- SiHCl₃ + SiCl₃ → SiHCl₂ + SiCl₄ (abstraction, gas phase): transition-state theory with Eckart tunneling on ωB97M-V//ωB97X-D3(BJ) log10 of the per-collision reaction probability at 100 °C in the high-pressure limit -14.9, log10 of the per-collision reaction probability at 200 °C in the high-pressure limit -12.7, log10 of the per-collision reaction probability at 300 °C in the high-pressure limit -11.3, log10 of the per-collision reaction probability at 400 °C in the high-pressure limit -10.3
- amorphous HfO2 with 6.7 OH per nm², surface Hf atom (bonded to 6 O, and to S of the adsorbate; 3.3 Å below the adsorbate-free surface's top heavy atom) beside intact adsorbed EtSH, coverage 0.84 per nm²: r²SCAN ΔSCF on r²SCAN+rVV10 geometries (remark: its lab check passed, but had no case like this; one small patch, and a learned potential made the glass; less sure for a transition metal in a compound) Hf 4f7/2 binding energy shift relative to the substrate peak 0.21 eV, ΔBE_initial(Hf 4f7/2) vs. substrate peak 0.18 eV, Hf 4f7/2 final-state shift vs. the substrate line 0.03 eV
- amorphous InGaZnO4 (cooled at 270 K/ps), O atom (bonded to 1 In and 2 Zn at 1.89 to 2.08 Å), defect-free, quenched sample 6: r²SCAN with semicore states (remark: such values missed their lab check; a learned potential made the glass) ¹⁷O quadrupole coupling constant (C_Q) 4.49 MHz
- amorphous indium gallium oxide with an atomic In:Ga ratio of 1:1, O atom (neighbours Ga at 1.88 Å (which has 5 O), Ga at 1.89 Å (4 O), In at 2.17 Å (5 O)), defect-free, quenched sample 1, 1 eV broadening, energy scale calibrated to ZnO's measured peak: LAK with a full core hole on r²SCAN geometries (remark: not checked against measurements; a learned potential made the glass) cross section at the 1st of 3 maxima in the O K-edge NEXAFS spectrum 1.12 Mb, cross section at the 2nd of 3 maxima in the O K-edge NEXAFS 0.74 Mb, absolute height of the 3rd of 3 oxygen K-edge absorption peaks 0.47 Mb
- hexagonal LuAuIn [P6̄2m, No. 189], r2SCAN structure: PBEsol + Boltzmann transport with a constant relaxation time (remark: the same calculation in r2SCAN missed its lab check on Hall coefficients for a constant mean free path; so anisotropic that a polycrystal's value can lie far from the mean) low-field ordinary Hall constant at 295 K for a field applied along the a direction (positive if hole-like) 3.22 ×10⁻¹⁰ m³/C, weak-field ordinary Hall constant at 295 K for a c-axis field (positive if hole-like) 72.4 ×10⁻¹⁰ m³/C, direction-averaged initial slope dρ_H/dB of the ordinary Hall resistivity at 295 K (negative if electron-like) 26.3 ×10⁻¹⁰ m³/C
- single gas-phase pair of neutral Cu and As atoms, lowest electronic state found, positive if the As end is positive: scalar-relativistic r²SCAN dipole at 2 Å internuclear separation -2.25 D
- Ru(0001) with one hcp-bound O atom per four top-layer Ru atoms (2×2 periodicity), C atom (bonded to 3 H and N; one of 6 alike) of intact adsorbed SiH(NMe2)3, coverage 0.99 per nm²: RPBE ΔSCF on r²SCAN+rVV10 geometries (remark: its lab check passed, but had no case like this; at best metastable, as a reacted form is lower; the hole is probably overscreened in this small cell) C 1s core-electron binding energy (CEBE) from E_F on a scale anchored to one measured line 286.22 eV
- amorphous SiO₂ with 4.1 OH groups/nm², O atom (in a molecule with no bond to the surface; bonded to C; one of 6 alike) of intact adsorbed W(CO)6, coverage 0.69 per nm²: r²SCAN on r²SCAN+rVV10 geometries (remark: one small patch, and a learned potential made the glass; the surface is metastable, as it has a lower form) ground-state partial charge on O from Bader analysis -1.13 e, Bader charge on O in the core-hole state, including the charge of the hole -0.66 e, change in adsorbate Bader electron population from the ground state to the core-hole state (overestimates electron transfer) 0.04, range of initial-state O 1s core-level shifts among like atoms (max − min) 0.34 eV